First-principles data

According to PBE, a neutral Al vacancy (4-fold site) in Al2NP (R3m) (under -1.5% of biaxial strain in the (0001) plane (on the ordered crystal's own axes), 28-atom cell, from the pure elements) (remark: doubtful: it includes the strain energy of another functional's geometry) has a formation energy E_f of 0.88 eV.

According to LDA, a neutral Si antisite on the Ge site (Si(Ge)) (site 1 of 3) in rhombohedral Ge3Si (R-3m) (72-atom cell, Si-rich) (remark: doubtful: it includes the strain energy of another functional's geometry) has a formation energy E_f of 0.12 eV.

At the PBE level, a neutral vacancy on the Si sublattice (V(Si)) (site 1 of 4) in monoclinic SiGe (Pm) (32-atom cell, Ge-rich) shows a formation energy E_f of 3.15 eV.

At the SevenNet-0 (machine-learned potential) level, a neutral vacancy on the O sublattice (V(O)) in rhombohedral MgZnO2 (R-3m) (28-atom cell, from the pure elements) shows a formation energy E_f of 5.66 eV.

At the PBE+D3(BJ) level, a neutral vacancy on the Mo sublattice (V(Mo)) in trigonal WMoSe4 (P-3m1) (36-atom cell, from the pure elements) shows a formation energy E_f of 5.45 eV.

According to PBEsol, a neutral Ge antisite on the Si site (Ge(Si)) (site 3 of 3) in monoclinic Ge7Si3 (Cm) (30-atom cell, Si-rich) has a formation energy E_f of -0.08 eV.

At the PBEsol level, neutral H in an interstitial position (H(i)) in low cristobalite (SiO2) (24-atom cell, O-rich) (remark: doubtful: it includes the strain energy of another functional's geometry) shows a formation energy E_f of 2.38 eV.

According to PET-OMat-S (machine-learned potential), a neutral vacancy on the N sublattice (V(N)) (next to 2 Ge and 1 Si) in hexagonal Ge3Si3N8 (P-6) (28-atom cell, from the pure elements) has a formation energy E_f of 2.77 eV.

According to PBE, a neutral vacancy on the N sublattice (V(N)) (site 2 of 2) in tetragonal Ti4CN3 (P4/mmm) (32-atom cell, from the pure elements) (remark: doubtful: it includes the strain energy of another functional's geometry) has a formation energy E_f of 2.58 eV.

According to PBEsol, a neutral vacancy on the B sublattice (V(B)) (3-fold site) in trigonal B2NP (P3m1) (36-atom cell, from the pure elements) has a formation energy E_f of 0.19 eV.

At the vdW-DF-C09 level, a neutral Mo vacancy (site 1 of 3) in WMo3S6Se2 (Cm) (24-atom cell, from the pure elements) shows a formation energy E_f of 5.81 eV.

At the PET-OMat-S+D3(BJ) (machine-learned potential) level, a neutral Bi vacancy (site 3 of 4) in Bi2SbTe3 (P3m1) (36-atom cell, from the pure elements) shows a formation energy E_f of 1.51 eV.

According to MACE-MPA-0 (machine-learned potential), a neutral vacancy on the O sublattice (V(O)) (site 4 of 4) in monoclinic Ca2GeO4 (P21/c) (28-atom cell, from the pure elements) has a formation energy E_f of 3.81 eV.

According to PET-MAD-S 1.6 (machine-learned potential), a neutral Mo antisite on the Se site (Mo(Se)) (next to 1 Nb and 2 W) in orthorhombic NbW2MoSe8 (Pmm2) (24-atom cell, from the pure elements) (remark: doubtful: it includes the strain energy of another functional's geometry) has a formation energy E_f of 4.14 eV.

According to MACE-MPA-0 (machine-learned potential), a neutral vacancy on the As sublattice (V(As)) (6-fold site) in monoclinic WAs2 (C2/m) (36-atom cell, As-rich) has a formation energy E_f of 1.64 eV.

At the MACE-MPA-0 (machine-learned potential) level, the neutral O self-interstitial (O(i)) in tetragonal Zr2CO (P4/mmm) (32-atom cell, from the pure elements) shows a formation energy E_f of -1.79 eV.

At the LDA level, a neutral Cu-on-Al antisite (next to 3 Al, 3 Cu, 1 Ir and 4 Mo) in Mo3IrCuAl3 (P3m1) (32-atom cell, from the pure elements) (remark: doubtful: it includes the strain energy of another functional's geometry) shows a formation energy E_f of 1.03 eV.

At the r2SCAN level, a neutral vacancy on the Li sublattice (V(Li)) (3-fold site) in rhombohedral Li2NbBiO6 (R3) (40-atom cell, from the pure elements) (remark: doubtful: it includes the strain energy of another functional's geometry) shows a formation energy E_f of 5.75 eV.

At the PBEsol level, a neutral Sc vacancy in ScBiO2Te (Fmm2) (under -2% of biaxial strain in the (110) plane (on the ordered crystal's own axes), 25-atom cell, from the pure elements) shows a formation energy E_f of 7.27 eV.

At the MACE-MPA-0 (machine-learned potential) level, a neutral In vacancy in InGaO3 (R32) (40-atom cell, from the pure elements) shows a formation energy E_f of 6.99 eV.

At the PBE level, a neutral vacancy on the Al sublattice (V(Al)) in orthorhombic Ga3AlP4 (Pmm2) (32-atom cell, from the pure elements) (remark: doubtful: it includes the strain energy of another functional's geometry) shows a formation energy E_f of 4.60 eV.

At the LAK level, a neutral vacancy on the Pb sublattice (V(Pb)) (site 1 of 2) in orthorhombic Pb3ZrTi2O9 (Pmm2) (30-atom cell, from the pure elements) (remark: doubtful: it includes the strain energy of another functional's geometry) shows a formation energy E_f of 5.01 eV.

At the PW91 level, neutral O in an interstitial position (O(i)) in tetragonal Ca3LaSi8 (P-4m2) (24-atom cell, from the pure elements) (remark: doubtful: it includes the strain energy of another functional's geometry) shows a formation energy E_f of -3.12 eV.

At the PBE level, a neutral vacancy on the O sublattice (V(O)) (site 1 of 4) in rhombohedral CdZn5O6 (R3) (24-atom cell, from the pure elements) (remark: doubtful: it includes the strain energy of another functional's geometry) shows a formation energy E_f of 3.68 eV.

At the PBE level, a neutral P antisite on the Al site (P(Al)) in trigonal InAlAsP (P3m1) (36-atom cell, from the pure elements) shows a formation energy E_f of 2.47 eV.

At the PBE level, neutral Li in an interstitial position (Li(i)) in chalcopyrite MgSiAs2 (I-42d) (32-atom cell, from the pure elements) shows a formation energy E_f of 0.37 eV.

According to r2SCAN, a neutral vacancy on the Mg sublattice (V(Mg)) (site 1 of 6) in monoclinic Mg6SbAs3 (Cm) (30-atom cell, from the pure elements) has a formation energy E_f of 2.39 eV.

According to r²SCAN+D3(BJ), a neutral S-on-W antisite (next to 5 S and 1 Se) in a sheet of W2MoS5Se (27-atom cell, from the pure elements) has a formation energy E_f of 5.92 eV.

At the PBE level, a neutral vacancy on the Ga sublattice (V(Ga)) (site 1 of 2) in monoclinic Ga2Al2BP5 (Cm) (30-atom cell, from the pure elements) shows a formation energy E_f of 3.92 eV.

According to SevenNet-l3i5 (machine-learned potential), a neutral vacancy on the Bi sublattice (V(Bi)) in orthorhombic BiSeI (Pnma) (24-atom cell, from the pure elements) (remark: doubtful: it includes the strain energy of another functional's geometry) has a formation energy E_f of 1.88 eV.

At the PBE level, a neutral Pb-on-Ti antisite in tetragonal PbTiO3 (P4mm) (30-atom cell, from the pure elements) (remark: doubtful: it includes the strain energy of another functional's geometry) shows a formation energy E_f of 7.99 eV.

At the MACE-MPA-0+D3(BJ) (machine-learned potential) level, the neutral Cl self-interstitial (Cl(i)) in rhombohedral CdCl2 (R-3m) (48-atom cell, Cd-rich) shows a formation energy E_f of 2.93 eV.